a-SiO$_2$ with an OH site density of 4.1 sites/nm², reaction O-H* + HfCp(NMe2)3 → O-Hf(C5H5)(NMe2)2* + HNMe2 (HfCp(NMe2)3 = (cyclopentadienyl)tris(dimethylamido)hafnium) at a full inhibitor layer of benzotriazole (bound by benzotriazole + OH* → C6H4N3* + H2O; 2.1 per nm²), 1.45 nm² supercell, gas pressure 10 Pa / transition-state theory on rev-vdW-DF2//r2SCAN+rVV10 (remark: not checked against measurements; from a constrained structure, not a true saddle; one patch of a glass that a learned potential made; the slab has a lower form; the top may be a constrained point on the way into the layer; with estimated vibrations) / Arrhenius activation energy of the reaction from the adsorbed state (250 °C) 0.47 eV / log10 of the rate constant of the reaction from the adsorbed state in s⁻¹ (250 °C) 7.6 / log10 of the reverse rate constant in s⁻¹ (250 °C) 5.3 / log10 of the reaction probability per collision (250 °C) -3.9
a-Al$_2$O$_3$ with an OH site density of 7.2 sites/nm², reaction O-H* + PH3 → O-PH2* + H2, 1.11 nm² supercell, gas pressure 10 Pa / transition-state theory on rev-vdW-DF2//r2SCAN+rVV10 (remark: this method missed its lab check on sticking probabilities; includes a surface proton's move; one patch of a glass that a learned potential made; other bonds change too; the slab has a lower form) / Arrhenius activation energy of the reaction from the adsorbed state (250 °C) 2.19 eV / log10 of the rate constant of the reaction from the adsorbed state in s⁻¹ (250 °C) -10.2
amorphous Si$_3$N$_4$ surface with 4.3 NH$_2$ nm⁻² and 4.3 NH nm⁻², reaction C5H9O2* + H2O → tBuCOOH + OH* at a full inhibitor layer of pivalic acid (bound by tBuCOOH + NH2* → C5H9O2* + NH3; 3.4 per nm²), 1.16 nm² supercell, gas pressure 10 Pa / transition-state theory on optB88-vdW//r2SCAN+rVV10 (remark: r2SCAN+rVV10 missed its lab check on layers' densities and losses; a higher saddle may lie on the way; its edge-sharing tetrahedra may be unusually reactive; one patch of a glass that a learned potential made; the slab has a lower form) / Arrhenius activation energy of the reaction from the adsorbed state (250 °C) 0.95 eV / log10 of the rate constant of the reaction from the adsorbed state in s⁻¹ (250 °C) 2.1 / log10 of the reverse rate constant in s⁻¹ (250 °C) -3.4 / log10 of the reaction probability per collision (250 °C) -11.2